Computed values

Q: What does r2SCAN meta-GGA give for the Tb-Au-Ga compound Tb3Au3Ga8 (#71) (remark: 4f moments left out)?
A: The net magnetization is 0.00 μB per atom.

Task: estimate the r2SCAN meta-GGA result for La3Cu2In3 (C2/m).
Answer: net magnetization 0.00 μB per atom

Q: What does r2SCAN meta-GGA give for Nb4SiC3 (#194)?
A: The net magnetization is 0.00 μB per atom.

Task: estimate the r2SCAN meta-GGA result for the Ti-V compound Ti2V (#139).
Answer: net magnetization 0.00 μB per atom

Q: What does r²SCAN+rVV10 give for MgCdBe2Se4 (I-42m)?
A: The net magnetization is 0.00 μB per atom.

Task: estimate the r2SCAN meta-GGA result for α-Bi2O2(SeO3) (#39).
Answer: net magnetization 0.00 μB per atom

Task: estimate the r²SCAN+D4 result for Sb3AsTe6 (#160).
Answer: net magnetization 0.00 μB per atom

Q: What does r²SCAN+rVV10 give for the Ti-Nb-In compound Ti4NbIn3 (#123)?
A: The net magnetization is 0.00 μB per atom.

Task: estimate the HSEsol result for sodium lead bromide (Na2PbBr4) (#65).
Answer: net magnetization 0.00 μB per atom

Task: estimate the r2SCAN meta-GGA result for gallium aluminum oxide (GaAlO2) (#166).
Answer: net magnetization 0.00 μB per atom

Q: What does r2SCAN meta-GGA give for the Ba-Rh-In compound BaRhIn2 (#63)?
A: The net magnetization is 0.00 μB per atom.

Task: estimate the r2SCAN meta-GGA result for silver magnesium gallium selenide (AgMgGaSe3) (#8).
Answer: net magnetization 0.00 μB per atom

Q: What does r²SCAN+rVV10 give for PtSbTe (P213)?
A: The net magnetization is 0.00 μB per atom.

Task: estimate the DFT (PBEsol) result for the Cu-In compound Cu2In3 (#164).
Answer: net magnetization 0.00 μB per atom

Task: estimate the r2SCAN meta-GGA result for yttrium nickel boride (YNi5B2) (#71).
Answer: net magnetization 0.00 μB per atom

Q: What does r2SCAN meta-GGA give for potassium iodide (KI3) (#62)?
A: The net magnetization is 0.00 μB per atom.

Q: What does r2SCAN meta-GGA give for Er2Hf2O7 pyrochlore (remark: 4f moments left out)?
A: The net magnetization is 0.00 μB per atom.

Q: What does r2SCAN meta-GGA give for magnesium niobium nitride (MgNbN2) (#166)?
A: The net magnetization is 0.00 μB per atom.

Task: estimate the r²SCAN+D4 result for gallium sulfide (GaS) (#160).
Answer: net magnetization 0.00 μB per atom

Task: estimate the r2SCAN meta-GGA result for Ti5Re4Cu (P4/mmm).
Answer: net magnetization 0.00 μB per atom

Task: estimate the r²SCAN+U result for scandium vanadium oxide (ScV2O4) (#141).
Answer: net magnetization 0.00 μB per atom

Task: estimate the r2SCAN meta-GGA result for Ti4CN3 (#166).
Answer: net magnetization 0.00 μB per atom

Q: What does r2SCAN meta-GGA give for the Ta-Mo compound Ta4Mo (#87)?
A: The net magnetization is 0.00 μB per atom.

Q: What does r²SCAN+rVV10 give for Si4Se3S (#31)?
A: The net magnetization is 0.00 μB per atom.